Calculated properties

At the DFT (PBEsol) level, Ba2MgCl4I2 in I4/mmm (at 2 GPa) shows a mean atomic volume of 33.6 Å^3/atom.